Formula; System; Functional; Remark; Result
isolated neutral Os–Au diatomic system; lowest electronic state found, relative to the separated-atom limit; scalar-relativistic r2SCAN; not checked against measurements; "pair potential V(r) at r = 0.45 Å 7873.7 eV; pair potential V(r) at r = 0.5 Å 5484.9 eV; pair potential V(r) at r = 0.6 Å 2810.3 eV; pair potential V(r) at r = 0.7 Å 1555.3 eV; pair potential V(r) at r = 0.8 Å 897.1 eV; pair potential V(r) at r = 0.9 Å 532.5 eV"
isolated neutral C–Ag diatomic system; lowest electronic state found, relative to the separated-atom limit; scalar-relativistic CCSD(T); not checked against measurements; "pair potential V(r) at r = 0.45 Å 795.3 eV; pair potential V(r) at r = 0.5 Å 595.7 eV; pair potential V(r) at r = 0.6 Å 336.0 eV; pair potential V(r) at r = 0.7 Å 187.8 eV; pair potential V(r) at r = 0.8 Å 107.0 eV; pair potential V(r) at r = 0.9 Å 62.70 eV"
isolated neutral Be–Zn diatomic system; lowest electronic state found, relative to the separated-atom limit; scalar-relativistic CCSD(T); not checked against measurements; "pair potential V(r) at r = 0.35 Å 682.0 eV; pair potential V(r) at r = 0.4 Å 492.6 eV; pair potential V(r) at r = 0.45 Å 365.6 eV; pair potential V(r) at r = 0.5 Å 274.6 eV; pair potential V(r) at r = 0.6 Å 156.3 eV; pair potential V(r) at r = 0.7 Å 91.35 eV"
isolated neutral Tc–I diatomic system; lowest electronic state found, relative to the separated-atom limit; scalar-relativistic r2SCAN; not checked against measurements; "pair potential V(r) at r = 0.8 Å 642.9 eV; pair potential V(r) at r = 0.9 Å 408.4 eV; pair potential V(r) at r = 1 Å 267.1 eV"
isolated neutral As–Zr diatomic system; lowest electronic state found, relative to the separated-atom limit; scalar-relativistic MP2; not checked against measurements; "pair potential V(r) at r = 0.9 Å 243.8 eV; pair potential V(r) at r = 1 Å 159.0 eV; pair potential V(r) at r = 1.1 Å 104.1 eV; pair potential V(r) at r = 1.2 Å 67.88 eV; pair potential V(r) at r = 1.3 Å 44.17 eV; pair potential V(r) at r = 1.4 Å 28.71 eV"
isolated neutral Ti–Ir diatomic system; lowest electronic state found, relative to the separated-atom limit; scalar-relativistic MP2; not checked against measurements; "pair potential V(r) at r = 0.4 Å 4338.6 eV; pair potential V(r) at r = 0.45 Å 3038.3 eV; pair potential V(r) at r = 0.5 Å 2186.4 eV; pair potential V(r) at r = 0.6 Å 1202.1 eV; pair potential V(r) at r = 0.7 Å 675.4 eV; pair potential V(r) at r = 0.8 Å 382.6 eV"
isolated neutral Kr–I diatomic system; lowest electronic state found, relative to the separated-atom limit; scalar-relativistic r2SCAN; not checked against measurements; "pair potential V(r) at r = 2.2 Å 3.966 eV; pair potential V(r) at r = 2.4 Å 1.933 eV; pair potential V(r) at r = 2.6 Å 0.891 eV; pair potential V(r) at r = 2.8 Å 0.376 eV; pair potential V(r) at r = 3 Å 0.132 eV; pair potential V(r) at r = 3.25 Å 0.009 eV"
isolated neutral N–Xe diatomic system; lowest electronic state found, relative to the separated-atom limit; scalar-relativistic LDA; not checked against measurements; "pair potential V(r) at r = 1.8 Å 1.540 eV; pair potential V(r) at r = 2 Å 1.066 eV; pair potential V(r) at r = 2.2 Å 0.750 eV; pair potential V(r) at r = 2.4 Å 0.275 eV; pair potential V(r) at r = 2.6 Å 0.043 eV; pair potential V(r) at r = 2.8 Å -0.055 eV"
isolated neutral S–Co diatomic system; lowest electronic state found, relative to the separated-atom limit; scalar-relativistic MP2; not checked against measurements; "pair potential V(r) at r = 0.2 Å 8242.8 eV; pair potential V(r) at r = 0.25 Å 5187.6 eV; pair potential V(r) at r = 0.3 Å 3389.3 eV; pair potential V(r) at r = 0.4 Å 1591.3 eV; pair potential V(r) at r = 0.45 Å 1135.7 eV; pair potential V(r) at r = 0.5 Å 835.9 eV"
an isolated pair of neutral Cl and Re atoms; lowest electronic state found, relative to the separate atoms; scalar-relativistic LDA; not checked against measurements; "pair potential V(r) at r = 0.3 Å 7413.3 eV; pair potential V(r) at r = 0.35 Å 4956.2 eV; pair potential V(r) at r = 0.4 Å 3424.8 eV; pair potential V(r) at r = 0.45 Å 2410.2 eV; pair potential V(r) at r = 0.5 Å 1728.8 eV; pair potential V(r) at r = 0.6 Å 950.7 eV"
isolated neutral O–Ar diatomic system; lowest electronic state found, relative to the separated-atom limit; scalar-relativistic PBE0; not checked against measurements; "pair potential V(r) at r = 2.4 Å 0.175 eV; pair potential V(r) at r = 2.6 Å 0.069 eV; pair potential V(r) at r = 2.8 Å 0.022 eV"
an isolated pair of neutral Zn and Kr atoms; lowest electronic state found, relative to the separate atoms; scalar-relativistic ωB97M-V; not checked against measurements; "pair potential V(r) at r = 3.25 Å 0.074 eV; pair potential V(r) at r = 3.5 Å 0.020 eV"
an isolated pair of neutral H and Ne atoms; lowest electronic state found, relative to the separate atoms; scalar-relativistic MP2; not checked against measurements; "pair potential V(r) at r = 1.2 Å 2.088 eV; pair potential V(r) at r = 1.3 Å 1.561 eV; pair potential V(r) at r = 1.4 Å 1.159 eV; pair potential V(r) at r = 1.5 Å 0.854 eV; pair potential V(r) at r = 1.6 Å 0.625 eV; pair potential V(r) at r = 1.8 Å 0.329 eV"
isolated neutral I–Hg diatomic system; lowest electronic state found, relative to the separated-atom limit; scalar-relativistic PBE0; not checked against measurements; "pair potential V(r) at r = 1.5 Å 42.09 eV; pair potential V(r) at r = 1.6 Å 27.73 eV; pair potential V(r) at r = 1.8 Å 11.67 eV; pair potential V(r) at r = 2 Å 4.374 eV; pair potential V(r) at r = 2.2 Å 1.131 eV; pair potential V(r) at r = 2.4 Å -0.206 eV"
isolated neutral Cl–As diatomic system; lowest electronic state found, relative to the separated-atom limit; scalar-relativistic ωB97M-V; not checked against measurements; "pair potential V(r) at r = 0.5 Å 1107.0 eV; pair potential V(r) at r = 0.6 Å 605.2 eV; pair potential V(r) at r = 0.7 Å 354.7 eV; pair potential V(r) at r = 0.8 Å 222.8 eV; pair potential V(r) at r = 0.9 Å 146.0 eV; pair potential V(r) at r = 1 Å 96.76 eV"
isolated neutral Be–Mn diatomic system; lowest electronic state found, relative to the separated-atom limit; scalar-relativistic ωB97M-V; not checked against measurements; "pair potential V(r) at r = 1.4 Å 4.440 eV; pair potential V(r) at r = 1.5 Å 3.397 eV; pair potential V(r) at r = 1.6 Å 2.706 eV; pair potential V(r) at r = 1.8 Å 1.755 eV; pair potential V(r) at r = 2 Å 1.113 eV; pair potential V(r) at r = 2.2 Å 0.626 eV"
isolated neutral Ti–Pt diatomic system; lowest electronic state found, relative to the separated-atom limit; scalar-relativistic Hartree-Fock; not checked against measurements; "pair potential V(r) at r = 0.3 Å 9624.1 eV; pair potential V(r) at r = 0.35 Å 6441.5 eV; pair potential V(r) at r = 0.4 Å 4410.9 eV; pair potential V(r) at r = 0.45 Å 3097.7 eV; pair potential V(r) at r = 0.5 Å 2236.4 eV; pair potential V(r) at r = 0.6 Å 1240.2 eV"
an isolated pair of neutral Li and K atoms; lowest electronic state found, relative to the separate atoms; scalar-relativistic LDA; not checked against measurements; "pair potential V(r) at r = 0.25 Å 948.6 eV; pair potential V(r) at r = 0.3 Å 653.2 eV; pair potential V(r) at r = 0.35 Å 460.6 eV; pair potential V(r) at r = 0.4 Å 332.1 eV; pair potential V(r) at r = 0.45 Å 245.4 eV; pair potential V(r) at r = 0.5 Å 186.0 eV"
isolated neutral F–Fe diatomic system; lowest electronic state found, relative to the separated-atom limit; scalar-relativistic CCSD(T); not checked against measurements; "pair potential V(r) at r = 0.4 Å 942.6 eV; pair potential V(r) at r = 0.45 Å 653.4 eV; pair potential V(r) at r = 0.5 Å 459.4 eV; pair potential V(r) at r = 0.6 Å 239.8 eV; pair potential V(r) at r = 0.7 Å 135.0 eV; pair potential V(r) at r = 0.8 Å 80.75 eV"
isolated neutral C–Tc diatomic system; lowest electronic state found, relative to the separated-atom limit; scalar-relativistic MP2; not checked against measurements; "pair potential V(r) at r = 0.45 Å 730.1 eV; pair potential V(r) at r = 0.5 Å 540.8 eV; pair potential V(r) at r = 0.6 Å 309.2 eV; pair potential V(r) at r = 0.7 Å 178.0 eV; pair potential V(r) at r = 0.8 Å 100.8 eV; pair potential V(r) at r = 0.9 Å 54.62 eV"
isolated neutral Ca–Ge diatomic system; lowest electronic state found, relative to the separated-atom limit; scalar-relativistic r2SCAN; not checked against measurements; "pair potential V(r) at r = 1.8 Å 3.695 eV; pair potential V(r) at r = 2 Å 1.191 eV; pair potential V(r) at r = 2.2 Å -0.318 eV; pair potential V(r) at r = 2.4 Å -1.377 eV"
isolated neutral Cl–I diatomic system; lowest electronic state found, relative to the separated-atom limit; scalar-relativistic r2SCAN; not checked against measurements; "pair potential V(r) at r = 0.6 Å 959.1 eV; pair potential V(r) at r = 0.7 Å 575.8 eV; pair potential V(r) at r = 0.8 Å 363.9 eV; pair potential V(r) at r = 0.9 Å 242.3 eV; pair potential V(r) at r = 1 Å 164.1 eV; pair potential V(r) at r = 1.1 Å 111.9 eV"
isolated neutral K–Te diatomic system; lowest electronic state found, relative to the separated-atom limit; scalar-relativistic Hartree-Fock; not checked against measurements; "pair potential V(r) at r = 0.6 Å 1027.3 eV; pair potential V(r) at r = 0.7 Å 615.0 eV; pair potential V(r) at r = 0.8 Å 391.5 eV; pair potential V(r) at r = 0.9 Å 262.7 eV; pair potential V(r) at r = 1 Å 181.4 eV; pair potential V(r) at r = 1.1 Å 127.1 eV"
isolated neutral He–Sb diatomic system; lowest electronic state found, relative to the separated-atom limit; scalar-relativistic LDA; not checked against measurements; "pair potential V(r) at r = 0.35 Å 613.5 eV; pair potential V(r) at r = 0.4 Å 435.4 eV; pair potential V(r) at r = 0.45 Å 318.4 eV; pair potential V(r) at r = 0.5 Å 239.3 eV; pair potential V(r) at r = 0.6 Å 143.7 eV; pair potential V(r) at r = 0.7 Å 89.78 eV"